DFT results

1. reaction MoOCl4(g) + 3 SiH3N(CH3)2(g) → MoSi2(s) + SiCl4(g) + 3 CH3NCH2(g) + 5 H2(g) + H2O(g): ωB97M(2) with measured sublimation enthalpies and rev-vdW-DF2's formation energy of the solid (remark: the same calculation in ωB97M-V missed its lab check) ΔHr at 298 K -1.09 eV
2. the reaction Ni(CH2CHCH2)Cp(g) + 2 chd(g) → Ni(s) + 10/3 C6H6(g) + 3 H2(g), chd: 1,3-cyclohexadiene: ωB97M(2) with measured sublimation enthalpies (remark: the same calculation in ωB97M-V missed its lab check) ΔHr at 298 K -0.50 eV
3. reaction Mo(PhEt)2(g) + 8 HCOOH(g) → Mo(s) + PhEt(g) + 16 CO(g) + 13 H2(g), PhEt: ethylbenzene: ωB97M-V with measured sublimation enthalpies (remark: this method missed its lab check) ΔHr at 298 K 11.61 eV